Relaxed structures from a DFT study of Ga on Al's site at the Sb core of the 90° Shockley partial in AlSb (F-43m)

They can include metastable forms and reference structures, such as a clean host or a free molecule. Learned potentials proposed many of the starting structures, and made any amorphous part.

The defect in the dipole's cell (Al287GaSb288), relaxed in r2SCAN:
576
Lattice="21.3824 -21.4636 0.0156 23.9224 21.4636 -0.0279 0 0 17.4789" pbc="T T T"
Sb 22.246 -18.338 0.013
Al 24.747 -17.435 0.015
Sb 24.636 -14.758 0.01
Sb 17.073 -14.741 0.012
Al 19.603 -13.848 0.014
Sb 11.96 -11.172 0.025
Sb 19.565 -11.167 0.01
Al 22.093 -10.279 0.008
Sb 22.128 -7.599 0.009
Sb 29.622 -7.618 0
Al 32.133 -6.757 0.023
Al 9.372 -6.665 0.019
Al 17.096 -6.689 0.001
Al 24.652 -6.701 0.005
Sb 32.193 -4.079 0.022
Sb 9.278 -3.987 0.02
Sb 24.783 -4.021 0.004
Al 4.174 -3.119 0.015
Al 19.794 -3.126 0.001
Al 27.309 -3.114 -0.004
Sb 20.169 -0.465 -0.003
Al 1.229 0.453 0.026
Sb 23.03 3.125 -0.001
Sb 38.584 3.094 0.016
Sb 15.637 3.261 -0.007
Al 25.566 4.039 -0.001
Al 41.11 4.044 -0.005
Al 18.129 4.08 0.003
Sb 18.204 6.735 0.008
Sb 25.689 6.714 0.002
Sb 33.327 6.654 0.037
Al 20.704 7.615 0.001
Al 28.225 7.603 0.008
Al 35.871 7.581 0.002
Sb 13.215 10.25 -0.014
Sb 20.727 10.282 0.006
Sb 28.266 10.284 0.003
Al 15.718 11.116 0.029
Al 23.23 11.187 -0.003
Al 30.799 11.179 0.017
Sb 23.189 13.863 -0.006
Sb 30.772 13.864 -0.001
Al 18.183 14.671 -0.008
Al 25.699 14.761 -0.009
Sb 25.582 17.437 -0.018
Al 20.546 18.314 -0.017
Sb 3.78 -0.453 0.094
Al 8.661 0.43 0.063
Al 33.308 3.951 0.094
Sb 15.692 13.777 0.075
Al 34.713 -3.279 0.216
Al 15.099 0.672 0.319
Sb 35.244 -0.668 0.737
Al 12.734 0.661 1.402
Sb 37.888 -0.664 1.934
Sb 13.325 -3.889 2.019
Al 13.264 -6.594 2.118
Sb 31.347 -0.5 2.13
Al 26.474 0.466 2.108
Sb 11.942 3.17 2.057
Al 7.068 4.076 2.14
Al 14.386 4.148 2.15
Al 9.477 7.63 2.12
Sb 18.487 -18.32 2.195
Al 21.002 -17.419 2.199
Sb 20.874 -14.746 2.195
Sb 28.366 -14.726 2.17
Al 15.759 -13.885 2.198
Al 23.388 -13.855 2.192
Sb 15.75 -11.182 2.19
Sb 23.345 -11.18 2.189
Sb 30.829 -11.181 2.167
Al 33.348 -10.363 2.183
Al 18.293 -10.277 2.197
Al 25.854 -10.278 2.19
Al 10.696 -10.228 2.213
Sb 33.337 -7.714 2.188
Sb 18.333 -7.588 2.203
Sb 25.882 -7.605 2.188
Sb 10.71 -7.515 2.2
Al 20.878 -6.702 2.195
Al 28.395 -6.724 2.182
Sb 5.493 -3.993 2.208
Sb 21.013 -4.021 2.2
Sb 28.494 -4.045 2.18
Al 38.258 -3.306 2.191
Al 31.005 -3.177 2.202
Al 15.971 -3.066 2.16
Al 23.557 -3.112 2.185
Al 8.02 -3.04 2.244
Sb 23.914 -0.445 2.167
Al 19.046 0.444 2.218
Al 42.791 0.477 2.154
Sb 4.607 3.116 2.182
Sb 19.299 3.118 2.189
Sb 26.839 3.131 2.172
Ga 37.198 3.911 2.198
Al 21.807 4.027 2.188
Al 29.417 4.002 2.181
Sb 37.136 6.621 2.181
Sb 21.928 6.702 2.187
Sb 29.507 6.691 2.186
Sb 14.453 6.79 2.185
Al 16.965 7.605 2.193
Al 24.44 7.615 2.187
Al 32.062 7.568 2.231
Sb 16.975 10.261 2.209
Sb 24.483 10.293 2.186
Sb 32.093 10.275 2.201
Al 19.47 11.158 2.191
Al 27.004 11.195 2.186
Sb 19.429 13.827 2.191
Sb 26.98 13.877 2.18
Al 21.921 14.74 2.18
Al 29.505 14.788 2.186
Sb 21.8 17.414 2.168
Al 24.288 18.33 2.165
Sb 23.928 21.001 2.172
Al 35.831 -6.861 2.301
Sb 16.552 -0.447 2.255
Al 5.104 0.46 2.252
Sb 34.549 3.046 2.325
Sb 35.794 -4.209 2.428
Sb 7.705 -0.367 2.413
Al 33.793 0.467 2.661
Sb 12.774 -0.404 3.935
Al 38.901 0.458 4.234
Sb 14.508 -7.517 4.34
Al 12.167 -3 4.264
Sb 27.593 -0.454 4.331
Sb 41.487 -0.46 4.276
Al 30.098 0.463 4.257
Sb 15.555 3.111 4.313
Al 41.105 4.033 4.342
Al 10.74 4.117 4.266
Sb 10.722 6.773 4.293
Al 20.546 18.335 4.346
Sb 22.255 -18.334 4.382
Al 24.757 -17.433 4.384
Sb 17.069 -14.753 4.377
Sb 24.631 -14.762 4.377
Al 19.601 -13.858 4.378
Al 27.13 -13.867 4.371
Sb 11.962 -11.183 4.388
Sb 19.567 -11.179 4.375
Sb 27.078 -11.2 4.37
Al 22.094 -10.287 4.374
Al 29.582 -10.329 4.357
Al 14.489 -10.226 4.366
Sb 29.575 -7.675 4.367
Sb 22.132 -7.609 4.372
Al 32.095 -6.896 4.373
Al 17.073 -6.656 4.385
Al 24.651 -6.704 4.37
Al 9.454 -6.539 4.391
Sb 32.09 -4.259 4.363
Sb 39.483 -4.103 4.405
Sb 17.171 -3.968 4.394
Sb 24.779 -4.028 4.365
Sb 9.484 -3.808 4.394
Al 4.146 -3.131 4.381
Al 19.762 -3.106 4.381
Al 27.3 -3.127 4.361
Sb 3.777 -0.46 4.375
Al 15.274 0.424 4.412
Al 1.252 0.462 4.355
Al 22.713 0.457 4.389
Sb 23.045 3.125 4.369
Sb 30.669 3.096 4.391
Sb 38.56 3.118 4.36
Sb 8.244 3.256 4.358
Al 18.056 4.006 4.365
Al 25.582 4.035 4.359
Sb 33.323 6.643 4.444
Sb 18.17 6.68 4.376
Sb 25.705 6.717 4.365
Al 13.216 7.64 4.366
Al 20.676 7.581 4.37
Al 28.241 7.617 4.366
Al 35.872 7.567 4.376
Sb 13.208 10.288 4.373
Sb 20.712 10.254 4.371
Sb 28.293 10.308 4.366
Al 15.728 11.105 4.402
Al 23.215 11.17 4.37
Al 30.829 11.227 4.376
Sb 15.712 13.755 4.446
Sb 23.177 13.846 4.365
Sb 30.84 13.933 4.364
Al 18.184 14.69 4.386
Al 25.686 14.748 4.362
Sb 25.562 17.423 4.351
Sb 20.156 -0.445 4.453
Al 33.296 3.937 4.507
Al 34.51 -3.305 4.606
Al 8.825 0.665 4.697
Sb 34.009 -0.683 5.142
Al 11.185 0.652 5.781
Sb 31.352 -0.671 6.31
Sb 11.914 3.166 6.434
Sb 30.832 -11.184 6.542
Sb 15.771 -11.149 6.546
Al 13.259 -6.595 6.546
Sb 13.314 -3.888 6.538
Al 30.957 -3.302 6.536
Sb 37.899 -0.51 6.473
Al 26.459 0.482 6.539
Al 42.774 0.462 6.465
Al 14.407 4.036 6.511
Al 21.795 4.013 6.548
Sb 14.438 6.704 6.532
Al 9.483 7.619 6.495
Al 24.438 7.6 6.549
Sb 26.968 13.857 6.544
Al 21.921 14.746 6.548
Al 29.491 14.761 6.543
Sb 21.803 17.425 6.534
Al 24.294 18.339 6.535
Sb 23.952 21.016 6.51
Sb 18.46 -18.333 6.559
Al 20.984 -17.433 6.565
Sb 20.862 -14.757 6.567
Sb 28.364 -14.719 6.572
Al 23.379 -13.867 6.564
Al 15.799 -13.837 6.562
Sb 23.334 -11.191 6.562
Al 18.311 -10.267 6.558
Al 25.843 -10.294 6.553
Al 33.341 -10.333 6.574
Al 10.697 -10.233 6.573
Sb 33.333 -7.682 6.584
Sb 18.35 -7.588 6.553
Sb 25.862 -7.624 6.557
Sb 10.709 -7.521 6.571
Al 35.839 -6.852 6.64
Al 28.375 -6.761 6.554
Al 20.891 -6.703 6.556
Sb 28.444 -4.096 6.555
Sb 5.467 -4.028 6.556
Sb 21.026 -4.028 6.551
Al 38.22 -3.192 6.567
Al 7.981 -3.063 6.559
Al 23.569 -3.118 6.553
Al 15.928 -3.035 6.601
Sb 23.938 -0.454 6.563
Al 4.891 0.45 6.603
Al 18.833 0.451 6.622
Sb 4.602 3.126 6.559
Sb 19.273 3.109 6.555
Sb 26.822 3.144 6.554
Al 29.383 4.034 6.551
Al 37.275 4.022 6.58
Al 7.072 4.084 6.57
Sb 21.921 6.692 6.553
Sb 29.494 6.715 6.56
Sb 37.193 6.706 6.559
Al 16.942 7.576 6.561
Al 32.044 7.6 6.599
Sb 16.966 10.239 6.584
Sb 24.479 10.279 6.552
Sb 32.086 10.297 6.569
Al 19.467 11.133 6.557
Al 27.001 11.177 6.551
Sb 19.44 13.799 6.555
Sb 35.806 -4.199 6.718
Sb 7.378 -0.444 6.654
Sb 34.739 3.088 6.701
Sb 16.222 -0.364 6.771
Al 35.47 0.502 7.023
Sb 11.152 -0.431 8.295
Al 11.796 -3.028 8.625
Al 39.151 0.448 8.605
Al 30.358 0.458 8.614
Al 10.751 4.1 8.632
Sb 24.635 -14.758 8.749
Al 27.124 -13.82 8.743
Sb 19.564 -11.168 8.75
Sb 27.091 -11.156 8.741
Al 14.499 -10.258 8.737
Al 22.092 -10.279 8.747
Al 29.604 -10.287 8.726
Sb 14.541 -7.566 8.708
Sb 22.128 -7.6 8.748
Sb 29.622 -7.618 8.74
Al 17.096 -6.689 8.741
Al 24.652 -6.701 8.744
Sb 39.475 -4.131 8.724
Sb 17.228 -4.013 8.735
Sb 24.783 -4.021 8.743
Al 19.794 -3.125 8.74
Al 27.309 -3.114 8.735
Sb 20.169 -0.465 8.737
Sb 27.766 -0.453 8.661
Sb 41.654 -0.468 8.686
Al 22.694 0.46 8.723
Sb 8.307 3.119 8.723
Sb 23.03 3.125 8.738
Sb 30.698 3.116 8.711
Sb 15.637 3.261 8.732
Al 25.566 4.039 8.738
Al 41.111 4.042 8.732
Al 18.129 4.08 8.742
Sb 18.204 6.735 8.747
Sb 25.689 6.714 8.741
Sb 10.715 6.754 8.677
Al 13.221 7.598 8.716
Al 20.704 7.615 8.741
Al 28.225 7.603 8.747
Al 35.872 7.584 8.744
Sb 13.215 10.25 8.726
Sb 20.727 10.282 8.746
Sb 28.266 10.284 8.742
Al 23.23 11.187 8.737
Sb 23.189 13.863 8.733
Sb 30.772 13.864 8.738
Al 18.183 14.67 8.731
Al 25.699 14.761 8.731
Sb 25.582 17.437 8.721
Al 20.546 18.313 8.722
Sb 22.245 -18.338 8.752
Al 24.746 -17.435 8.754
Sb 17.071 -14.742 8.752
Al 19.602 -13.849 8.753
Sb 11.959 -11.17 8.763
Al 32.133 -6.757 8.762
Al 9.372 -6.665 8.758
Sb 32.193 -4.078 8.762
Sb 9.278 -3.987 8.759
Al 4.174 -3.119 8.754
Sb 3.78 -0.453 8.833
Al 8.661 0.431 8.803
Al 1.229 0.453 8.765
Sb 38.587 3.09 8.752
Al 33.303 3.951 8.831
Sb 33.328 6.655 8.777
Al 15.718 11.116 8.768
Al 30.799 11.18 8.756
Sb 15.692 13.776 8.814
Al 34.714 -3.28 8.955
Al 15.099 0.672 9.058
Sb 35.247 -0.669 9.475
Al 12.734 0.661 10.141
Sb 37.892 -0.664 10.674
Sb 13.325 -3.889 10.759
Al 26.474 0.466 10.847
Sb 11.942 3.17 10.797
Sb 18.486 -18.32 10.935
Al 21.001 -17.419 10.938
Sb 20.873 -14.746 10.934
Sb 28.366 -14.726 10.91
Al 15.756 -13.884 10.937
Al 23.388 -13.856 10.932
Sb 15.751 -11.182 10.93
Sb 23.345 -11.18 10.928
Sb 30.829 -11.181 10.907
Al 33.348 -10.363 10.922
Al 18.293 -10.277 10.937
Al 25.854 -10.278 10.929
Sb 33.337 -7.714 10.928
Sb 18.334 -7.588 10.942
Sb 25.882 -7.605 10.927
Sb 10.709 -7.515 10.94
Al 20.878 -6.702 10.934
Al 28.394 -6.724 10.921
Al 13.264 -6.594 10.857
Sb 5.493 -3.993 10.947
Sb 21.013 -4.021 10.939
Sb 28.494 -4.046 10.92
Al 38.258 -3.307 10.931
Al 31.004 -3.178 10.941
Al 15.971 -3.066 10.9
Al 23.556 -3.112 10.924
Sb 31.344 -0.501 10.869
Sb 23.913 -0.445 10.906
Al 42.792 0.477 10.893
Sb 4.607 3.116 10.922
Sb 19.299 3.118 10.928
Sb 26.838 3.13 10.911
Al 37.183 3.898 10.936
Al 21.807 4.027 10.928
Al 29.416 4.002 10.921
Al 7.068 4.076 10.88
Al 14.386 4.148 10.889
Sb 37.134 6.618 10.92
Sb 21.928 6.702 10.927
Sb 29.506 6.691 10.925
Sb 14.453 6.79 10.925
Al 9.477 7.63 10.86
Al 16.965 7.605 10.933
Al 24.44 7.614 10.926
Sb 16.975 10.261 10.949
Sb 24.483 10.293 10.925
Sb 32.092 10.275 10.941
Al 19.47 11.158 10.931
Al 27.005 11.195 10.926
Sb 19.429 13.827 10.931
Sb 26.98 13.877 10.92
Al 21.921 14.74 10.92
Al 29.505 14.788 10.925
Sb 21.8 17.414 10.908
Al 24.288 18.329 10.904
Sb 23.928 21.001 10.912
Al 10.696 -10.228 10.952
Al 35.831 -6.862 11.041
Al 8.02 -3.04 10.983
Sb 16.552 -0.447 10.995
Al 19.046 0.444 10.957
Al 5.104 0.46 10.992
Al 32.061 7.568 10.971
Sb 34.536 3.038 11.065
Sb 35.794 -4.209 11.167
Sb 7.705 -0.367 11.152
Al 33.79 0.458 11.399
Sb 12.774 -0.404 12.674
Al 12.167 -3 13.004
Sb 41.488 -0.461 13.016
Al 30.097 0.463 12.998
Al 38.903 0.457 12.977
Al 10.74 4.116 13.006
Sb 10.722 6.773 13.033
Sb 22.254 -18.334 13.122
Al 24.756 -17.433 13.124
Sb 17.068 -14.754 13.116
Sb 24.63 -14.762 13.117
Al 19.6 -13.858 13.117
Al 27.13 -13.867 13.11
Sb 11.961 -11.182 13.129
Sb 19.567 -11.179 13.115
Sb 27.078 -11.2 13.11
Al 22.094 -10.287 13.113
Al 29.581 -10.329 13.097
Al 14.489 -10.226 13.105
Sb 29.574 -7.675 13.106
Sb 22.132 -7.609 13.112
Sb 14.508 -7.517 13.079
Al 32.094 -6.896 13.113
Al 17.073 -6.656 13.124
Al 24.651 -6.704 13.109
Al 9.454 -6.54 13.13
Sb 32.09 -4.259 13.103
Sb 39.483 -4.104 13.145
Sb 17.171 -3.968 13.134
Sb 24.779 -4.028 13.105
Sb 9.484 -3.808 13.133
Al 4.146 -3.131 13.12
Al 19.762 -3.106 13.121
Al 27.299 -3.127 13.101
Sb 3.776 -0.46 13.115
Sb 27.592 -0.455 13.071
Al 1.252 0.462 13.095
Al 22.713 0.457 13.129
Sb 15.555 3.111 13.053
Sb 23.045 3.125 13.108
Sb 30.666 3.096 13.133
Sb 38.562 3.117 13.103
Sb 8.244 3.256 13.097
Al 18.056 4.006 13.105
Al 25.582 4.035 13.099
Al 41.106 4.032 13.084
Sb 18.17 6.68 13.115
Sb 25.705 6.717 13.104
Al 13.216 7.64 13.105
Al 20.675 7.581 13.11
Al 28.241 7.617 13.106
Al 35.873 7.569 13.113
Sb 13.208 10.288 13.113
Sb 20.712 10.254 13.11
Sb 28.293 10.308 13.105
Al 15.728 11.105 13.142
Al 23.215 11.17 13.11
Al 30.829 11.227 13.116
Sb 23.177 13.846 13.105
Sb 30.84 13.933 13.104
Al 18.184 14.69 13.125
Al 25.686 14.748 13.101
Sb 25.562 17.423 13.091
Al 20.546 18.334 13.086
Sb 20.156 -0.445 13.193
Al 15.274 0.424 13.152
Sb 33.323 6.643 13.182
Sb 15.712 13.755 13.186
Al 34.51 -3.306 13.345
Al 33.29 3.937 13.25
Al 8.824 0.665 13.436
Sb 34.008 -0.684 13.883
Al 11.185 0.652 14.52
Sb 31.351 -0.671 15.051
Sb 37.899 -0.51 15.214
Al 42.774 0.462 15.207
Sb 11.914 3.166 15.173
Al 9.483 7.619 15.234
Sb 18.459 -18.333 15.301
Al 20.983 -17.433 15.306
Sb 20.862 -14.757 15.306
Sb 28.364 -14.719 15.311
Al 23.379 -13.867 15.304
Al 15.799 -13.838 15.301
Sb 23.334 -11.191 15.302
Sb 30.832 -11.184 15.281
Sb 15.771 -11.15 15.285
Al 18.311 -10.267 15.298
Al 25.843 -10.294 15.293
Al 33.34 -10.333 15.314
Al 10.697 -10.234 15.313
Sb 33.333 -7.682 15.324
Sb 18.35 -7.588 15.292
Sb 25.862 -7.624 15.297
Sb 10.709 -7.522 15.311
Al 28.375 -6.762 15.294
Al 20.891 -6.703 15.296
Al 13.259 -6.595 15.285
Sb 28.443 -4.096 15.294
Sb 5.467 -4.028 15.296
Sb 21.026 -4.028 15.29
Sb 13.315 -3.888 15.278
Al 30.956 -3.303 15.276
Al 38.22 -3.192 15.306
Al 7.981 -3.063 15.298
Al 23.568 -3.118 15.293
Al 15.928 -3.035 15.341
Sb 23.937 -0.454 15.303
Al 4.891 0.449 15.343
Al 26.459 0.482 15.279
Sb 4.602 3.126 15.298
Sb 19.272 3.109 15.294
Sb 26.821 3.144 15.294
Al 14.407 4.036 15.25
Al 21.795 4.013 15.288
Al 29.383 4.034 15.293
Al 37.274 4.022 15.324
Al 7.072 4.084 15.309
Sb 14.438 6.704 15.271
Sb 21.921 6.692 15.293
Sb 29.494 6.715 15.3
Sb 37.193 6.706 15.296
Al 16.942 7.576 15.301
Al 24.438 7.6 15.289
Al 32.044 7.599 15.338
Sb 16.966 10.238 15.324
Sb 24.479 10.279 15.291
Sb 32.086 10.297 15.308
Al 19.467 11.133 15.296
Al 27.001 11.178 15.29
Sb 19.44 13.799 15.295
Sb 26.968 13.857 15.284
Al 21.921 14.746 15.287
Al 29.491 14.761 15.283
Sb 21.803 17.425 15.274
Al 24.294 18.339 15.275
Sb 23.952 21.016 15.25
Al 35.839 -6.852 15.379
Sb 7.378 -0.444 15.394
Al 18.833 0.451 15.361
Sb 34.739 3.088 15.441
Sb 35.806 -4.199 15.458
Sb 16.222 -0.364 15.51
Al 35.47 0.502 15.764
Sb 11.152 -0.431 17.034
Al 39.149 0.451 17.347
Sb 14.541 -7.566 17.448
Al 11.796 -3.028 17.365
Sb 27.766 -0.453 17.401
Sb 41.652 -0.468 17.427
Al 30.358 0.458 17.354
Al 10.751 4.1 17.371
Sb 10.715 6.754 17.417
Al 27.124 -13.82 17.482
Sb 27.091 -11.156 17.481
Al 14.499 -10.258 17.476
Al 29.604 -10.287 17.466
Sb 39.475 -4.131 17.464
Sb 17.227 -4.013 17.475
Al 22.694 0.46 17.463
Sb 8.307 3.12 17.463
Sb 30.701 3.116 17.451
Al 13.221 7.598 17.455
